Calculated properties

A Zn atom (bonded to 4 O; 3.44 Å from the defect) at interstitial H (charge -1; as H on metal; nearest metals In at 1.8 Å, In at 1.9 Å, Ga at 3.1 Å, Ga at 3.2 Å and Zn at 3.4 Å) in amorphous InGaZnO4 was studied in HSE06 on r2SCAN geometries (remark: such values missed their lab check; a learned potential made the glass; usually not the lowest form at this charge; includes a lasting rearrangement of the glass; the sign means little, as η is near 1), where its quadrupole coupling C_Q of ⁶⁷Zn equals -26.4 MHz. Within r2SCAN, a Zn atom (bonded to 4 O; to 3 O without the defect; 2.80 Å from the defect) at an O vacancy (charge +2; the missing O was bonded to 2 In and 2 Zn; nearest metals In at 1.6 Å, Zn at 2.8 Å, In at 2.8 Å, Zn at 3.2 Å and Zn at 3.2 Å) in a-InZnO (In:Zn = 1:3) (remark: such values missed their lab check; a learned potential made the glass; includes a lasting rearrangement of the glass) is found to have a quadrupole coupling C_Q of ⁶⁷Zn of 24.5 MHz and a field-gradient asymmetry η of 0.39. A Zn atom (bonded to 4 O; 3.87 Å from the defect) at interstitial H (charge -1; as a hydroxyl; nearest metals Zn at 2.2 Å, Zn at 2.7 Å, In at 2.7 Å, Zn at 2.7 Å and Zn at 2.8 Å) in amorphous In-Ga-Zn oxide (In:Ga:Zn = 1:1:4) was studied in HSE06 on r2SCAN geometries (remark: such values missed their lab check; a learned potential made the glass; it may ionize in a larger cell; metals trap two of the electrons, and in HSE06 such forms are almost never as stable as charge +1), where its quadrupole coupling C_Q of ⁶⁷Zn equals 22.1 MHz. A Zn atom (bonded to 4 O; 2.95 Å from the defect) at interstitial H (charge -1; as H on metal; nearest metals Zn at 1.8 Å, In at 1.9 Å, Zn at 3.0 Å, Zn at 3.1 Å and In at 3.2 Å) in amorphous 4:2:3 indium-gallium-zinc oxide was studied in LAK on r2SCAN geometries (remark: such values missed their lab check; a learned potential made the glass; usually not the lowest form at this charge), where its quadrupole coupling C_Q of ⁶⁷Zn equals -20.8 MHz. Within HSE06 on r2SCAN geometries, a Zn atom (bonded to 4 O; 3.38 Å from the defect) at an O vacancy (charge 0; the missing O was bonded to 3 Ga; nearest metals Ga at 1.4 Å, Ga at 1.6 Å, Ga at 2.3 Å, Ga at 3.4 Å and Zn at 3.4 Å) in a-GaZnO (Ga:Zn = 2:1) (remark: such values missed their lab check; a learned potential made the glass) is found to have a quadrupole coupling C_Q of ⁶⁷Zn of -16.2 MHz. Within HSE06 on r2SCAN geometries, a Zn atom (bonded to 4 O; 3.43 Å from the defect) at interstitial H (charge -1; as H on metal; nearest metals Zn at 1.7 Å, Zn at 2.0 Å, Zn at 2.2 Å, Zn at 3.0 Å and Ga at 3.2 Å) in a-GaZnO (Ga:Zn = 1:5) (remark: such values missed their lab check; a learned potential made the glass; usually not the lowest form at this charge) is found to have a quadrupole coupling C_Q of ⁶⁷Zn of 20.5 MHz. A Zn atom (bonded to 4 O at 1.91 to 2.13 Å) in amorphous 2:2:1 indium-gallium-zinc oxide (pristine, quenched model 5) was studied in r2SCAN (remark: such values missed their lab check; a learned potential made the glass), where its quadrupole coupling C_Q of ⁶⁷Zn equals -20.4 MHz and its field-gradient asymmetry η equals 0.85. Within LAK on r2SCAN geometries, a Zn atom (bonded to 4 O; 2.60 Å from the defect) at interstitial H (charge +1; as a hydroxyl; nearest metals Zn at 2.3 Å, Zn at 2.6 Å, Zn at 2.6 Å, In at 2.7 Å and In at 2.8 Å) in amorphous In-Ga-Zn oxide (In:Ga:Zn = 1:1:2) (remark: such values missed their lab check; a learned potential made the glass) is found to have a quadrupole coupling C_Q of ⁶⁷Zn of -25.2 MHz. Within r2SCAN, a Zn atom (neighbours O at 1.93, 2.00 and 2.04 Å; H at 1.67 Å; nearest metal Zn at 2.66 Å; 1.67 Å from the defect) at an O vacancy holding one H (charge +1; as H on metal; the missing O was bonded to 2 In and 2 Zn; nearest metals Zn at 1.9 Å, In at 2.1 Å, In at 2.9 Å, Zn at 3.1 Å and Ga at 3.1 Å) in amorphous 3:1:2 indium-gallium-zinc oxide (remark: such values missed their lab check; a learned potential made the glass) is found to have a quadrupole coupling C_Q of ⁶⁷Zn of 18.4 MHz and a field-gradient asymmetry η of 0.72. Within HSE06 on r2SCAN geometries, a Zn atom (bonded to 4 O; 3.27 Å from the defect) at interstitial H (charge -1; as H on metal; nearest metals Zn at 1.6 Å, Zn at 1.9 Å, Ga at 2.2 Å, Ga at 3.0 Å and Ga at 3.1 Å) in amorphous Ga-Zn oxide (Ga:Zn = 1:1) (remark: such values missed their lab check; a learned potential made the glass; usually not the lowest form at this charge) is found to have a quadrupole coupling C_Q of ⁶⁷Zn of 10.5 MHz. A Zn atom (bonded to 4 O; 3.24 Å from the defect) at interstitial H (charge -1; as H on metal; nearest metals Ga at 1.7 Å, Zn at 2.0 Å, Zn at 2.4 Å, Zn at 2.8 Å and Zn at 3.2 Å) in amorphous 2:1:3 indium-gallium-zinc oxide was studied in HSE06 on r2SCAN geometries (remark: such values missed their lab check; a learned potential made the glass; usually not the lowest form at this charge), where its quadrupole coupling C_Q of ⁶⁷Zn equals 22.8 MHz. Within r2SCAN, a Zn atom (bonded to 4 O; 3.96 Å from the defect) at an O vacancy holding two H (charge +2; as one H on metal and a hydroxyl; the missing O was bonded to 2 In and 2 Zn; nearest metals Zn at 2.0 Å, In at 2.1 Å, In at 2.6 Å, Zn at 3.0 Å and Zn at 3.0 Å) in amorphous In-Zn oxide (In:Zn = 1:2) (remark: such values missed their lab check; a learned potential made the glass) is found to have a quadrupole coupling C_Q of ⁶⁷Zn of 20.3 MHz and a field-gradient asymmetry η of 0.85. Within r2SCAN, a Zn atom (bonded to 4 O; 2.63 Å from the defect) at interstitial H (charge -1; as a hydroxyl; nearest metals Zn at 2.5 Å, Ga at 2.5 Å, In at 2.6 Å, Zn at 2.6 Å and Zn at 2.9 Å) in amorphous In-Ga-Zn oxide (In:Ga:Zn = 1:3:6) (remark: such values missed their lab check; a learned potential made the glass; metals trap two of the electrons, and in HSE06 such forms are almost never as stable as charge +1; includes a lasting rearrangement of the glass) is found to have a quadrupole coupling C_Q of ⁶⁷Zn of 20.1 MHz and a field-gradient asymmetry η of 0.50. A Zn atom (bonded to 4 O at 1.90 to 2.02 Å) in amorphous In-Ga-Zn oxide (In:Ga:Zn = 5:1:3) (defect-free, quenched sample 3) was studied in LAK on r2SCAN geometries (remark: such values missed their lab check; a learned potential made the glass), where its quadrupole coupling C_Q of ⁶⁷Zn equals 22.8 MHz. Within HSE06 on r2SCAN geometries, a Zn atom (bonded to 5 O; 2.79 Å from the defect) at interstitial H (charge -1; as a hydroxyl; nearest metals In at 2.6 Å, Zn at 2.7 Å, In at 2.7 Å, In at 2.7 Å and Zn at 2.8 Å) in a-InZnO (In:Zn = 2:1) (remark: such values missed their lab check; a learned potential made the glass; it may ionize in a larger cell; metals trap two of the electrons, and in HSE06 such forms are almost never as stable as charge +1) is found to have a quadrupole coupling C_Q of ⁶⁷Zn of 4.8 MHz.